## LaAu2AgZn2 (P-3m1), on the lattice of SrAu2AgZn2
HSE results
density of states within about 0.2 eV of the Fermi level: 0.516 states/eV per atom

## Pb1 Sn1 (R-3m)
r2SCAN+SOC results
density of states within about 0.2 eV of the Fermi level: 0.135 states/eV per atom

## C4 Ta1 Ti2 V1 (P2/m)
MS0 results
density of states within about 0.2 eV of the Fermi level: 0.345 states/eV per atom

## Fe3 Pb1 Si2 (P-6m2)
AM05 results
density of states within about 0.2 eV of the Fermi level: 0.972 states/eV per atom
spin polarisation near the Fermi level: -25.79 %
largest spin moment on one atom: 1.668 μB

## Cu1 Ni1 Rh1 Si1 (F-43m)
AM05 results
density of states within about 0.2 eV of the Fermi level: 0.531 states/eV per atom
mean Fermi velocity: 4.554 10⁵ m/s

## RhSn2 (I4/mcm), +2% biaxial strain in the (001) plane, other dimensions held
HISS results
density of states within about 0.2 eV of the Fermi level: 0.279 states/eV per atom
energy relative to the unstrained cell: 15.01 meV/atom
mean in-plane stress, positive in tension: 5.910 GPa

## Sc4PdNi2Cu (R-3m), +3% shear strain between [0001] and [1-100]
r²SCAN results
density of states within about 0.2 eV of the Fermi level: 0.628 states/eV per atom
energy relative to the unstrained cell: 2.273 meV/atom
shear stress: 1.444 GPa

## Ga3 Ir1 Rh2 (P4/mmm)
LDA (VWN) results
density of states within about 0.2 eV of the Fermi level: 0.386 states/eV per atom

## Lu (P6_3/mmc), (11-20)-plane biaxial strain: +3%, cell clamped out of plane
r²SCAN results
density of states within about 0.2 eV of the Fermi level: 1.778 states/eV per atom
mean Fermi velocity: 2.799 10⁵ m/s
Drude plasma energy (mean over directions): 3.837 eV
resistivity times mean free path, ρλ (mean over directions): 10.52 10⁻¹⁶ Ω m²
energy relative to the unstrained cell: 18.21 meV/atom
mean in-plane stress, positive in tension: 2.975 GPa

## Au2 Cu1 Ta4 (Cmmm)
SOGGA results
density of states within about 0.2 eV of the Fermi level: 0.743 states/eV per atom

## Co1 Ga2 Nb1 (P4/mmm)
HSE results
density of states within about 0.2 eV of the Fermi level: 0.304 states/eV per atom
spin polarisation near the Fermi level: -35.29 %
shear modulus (Hill average): 81.17 GPa
Young's modulus (Hill average): 206.3 GPa
elastic constant C11: 258.5 GPa
elastic constant C12: 82.04 GPa

## Ni5 V1 (C2/m), +1.5% uniaxial deformation along [001], cell otherwise fixed
OFR2 results
density of states within about 0.2 eV of the Fermi level: 1.052 states/eV per atom

## Ni1 Pd1 Ti4 (Cmmm), fixed Ti4PdAu cell
HSE results
density of states within about 0.2 eV of the Fermi level: 0.620 states/eV per atom

## Lu3 Mg1 O1 (Pm-3m), +1% (111) biaxial strain
HSE results
density of states within about 0.2 eV of the Fermi level: 0.460 states/eV per atom
energy relative to the unstrained cell: 2.115 meV/atom
mean in-plane stress, positive in tension: 1.564 GPa

## Mo2 Nb1 V1 (Fm-3m)
OFR2 results
density of states within about 0.2 eV of the Fermi level: 0.671 states/eV per atom
mean Fermi velocity: 6.677 10⁵ m/s

## ordered Sn0.5Ge1.5C (P3m1), -0.8% (0001) biaxial strain
PBEsol+D3 results
density of states within about 0.2 eV of the Fermi level: 0.138 states/eV per atom

## Ba2IrPtO6 (Fm-3m)
LDA results
remark: not the ground state
density of states within about 0.2 eV of the Fermi level: 0.889 states/eV per atom
spin polarisation near the Fermi level: -27.61 %
largest spin moment on one atom: 0.831 μB

## Ga1 Si2 Y2 (Immm)
r2SCAN+D3(BJ)-ATM results
density of states within about 0.2 eV of the Fermi level: 0.453 states/eV per atom

## F3 Rb1 Ta1 (Pm-3m), -0.75% (001) biaxial strain
rMGGAC results
density of states within about 0.2 eV of the Fermi level: 1.098 states/eV per atom

## Al4 Cu2 Ru1 (I4/mmm)
HSE results
density of states within about 0.2 eV of the Fermi level: 0.353 states/eV per atom

## Ag1 Cu1 Sn1 Ti1 (F-43m)
LDA results
density of states within about 0.2 eV of the Fermi level: 0.993 states/eV per atom
mean Fermi velocity: 2.290 10⁵ m/s

## ScPtCd (I4mm)
rev-vdW-DF2 results
density of states within about 0.2 eV of the Fermi level: 0.326 states/eV per atom
mean Fermi velocity: 5.417 10⁵ m/s

## ordered Mg0.5Zn1.5Pt (P6/mmm)
r2SCAN+rVV10 results
density of states within about 0.2 eV of the Fermi level: 0.300 states/eV per atom

## C3 Pb1 Si3 Sn1 (Pm), fixed GeSi3C3Sn cell
HLE17 results
density of states within about 0.2 eV of the Fermi level: 0.181 states/eV per atom

## In1 N1 Ti2 (R-3m)
r2SCAN+SOC results
density of states within about 0.2 eV of the Fermi level: 0.592 states/eV per atom
mean Fermi velocity: 2.609 10⁵ m/s

## Au2 Bi1 Ge2 Sb1 (Pm), +1% uniaxial deformation along [001], cell otherwise fixed
HSE results
remark: doubtful: it relaxed to a cell whose proportions differ from the given one's by over 8%
density of states within about 0.2 eV of the Fermi level: 0.402 states/eV per atom
energy relative to the unstrained cell: 0.689 meV/atom
uniaxial stress, positive in tension: 0.752 GPa

## Ti3TaSn2 (P-3m1)
r²SCAN results
density of states within about 0.2 eV of the Fermi level: 0.693 states/eV per atom
Drude plasma energy (mean over directions): 2.595 eV
Drude plasma energy (in the basal plane): 2.285 eV
Drude plasma energy (along c): 3.125 eV
resistivity times mean free path, ρλ (mean over directions): 20.14 10⁻¹⁶ Ω m²
resistivity times mean free path, ρλ (in the basal plane): 25.85 10⁻¹⁶ Ω m²

## Pd2 Ti1 Zn1 (I4/mmm)
r²SCAN results
density of states within about 0.2 eV of the Fermi level: 0.692 states/eV per atom
mean Fermi velocity: 1.618 10⁵ m/s
Drude plasma energy (mean over directions): 1.970 eV
Drude plasma energy (in the basal plane): 1.883 eV
Drude plasma energy (along c): 2.134 eV
resistivity times mean free path, ρλ (mean over directions): 47.91 10⁻¹⁶ Ω m²

## Ga1 Ir1 Mo4 Nb2 (Pm)
LDA (VWN) results
density of states within about 0.2 eV of the Fermi level: 1.103 states/eV per atom

## CrB-type NiB
rev-vdW-DF2 results
density of states within about 0.2 eV of the Fermi level: 0.295 states/eV per atom
mean Fermi velocity: 4.649 10⁵ m/s

## Fe2 Mn3 Ni1 (C2/m)
GGA-PBEsol results
remark: not the ground state; doubtful
density of states within about 0.2 eV of the Fermi level: 1.147 states/eV per atom
spin polarisation near the Fermi level: 31.31 %
shear modulus (Hill average): 152.0 GPa
Young's modulus (Hill average): 374.9 GPa
largest spin moment on one atom: 1.278 μB
Poisson's ratio (Hill average): 0.233

## TiRu2Sb (P4/mmm)
MS2 results
density of states within about 0.2 eV of the Fermi level: 0.646 states/eV per atom
mean Fermi velocity: 3.129 10⁵ m/s